Calculated properties

| crystal | space group | functional | mean distance from Hf to its 7 nearest neighbours [Å] |
|---|---|---|---|
| hafnium titanate | Pc | DFT-PBE | 2.155 |